First-principles data

formula & space group & case & functional & remark & result \\
\hline
diamond cubic Si & Fd-3m & Ge on Si's site next to Zn on Si's site, charge 0, spin 1, about Cs symmetry, nucleus: Si with 4 Si at 2.36 to 2.37 Å, 7.73 Å from the atom with the most spin, mean of 2 alike & DD-PBE0 on HSE06 geometries & the ground state is unsure; the isotropic part lacks core polarization & isotropic ²⁹Si hyperfine coupling a -5.14 MHz; axial ²⁹Si hyperfine coupling b (A∥ = a + 2b) -2.21 MHz \\
AlN, layered hexagonal, buckling suppressed by constraint, cation-site dopants Ca (25%) and Ta (12.5%) & - & stress-free, one quasi-random Al30Ca12Ta6N48 cell & DFT (LDA) & the same calculation in HSE06 missed its lab check & calculated band gap (counting any defect levels) 0.9 eV \\
reaction Al(N(CH3)2)2(CH3)* → Al(N(CH3)2)2* + CH3* on Al-terminated Al3Ta(110) & - & - & optB88-vdW//rev-vdW-DF2 & the same calculation in rev-vdW-DF2 missed its lab check & activation barrier from the adsorbed reactant 1.18 eV; energy of the transition state relative to the gas-phase reactant -1.72 eV \\
an isolated pair of neutral S and Bi atoms & - & lowest electronic state found, relative to the separate atoms & scalar-relativistic Hartree-Fock & not checked against measurements & interaction energy (0.3 Å apart) 7824.2 eV; interaction energy (0.35 Å apart) 5299.3 eV; interaction energy (0.4 Å apart) 3699.9 eV; interaction energy (0.45 Å apart) 2642.7 eV; interaction energy (0.5 Å apart) 1936.1 eV; interaction energy (0.6 Å apart) 1111.9 eV \\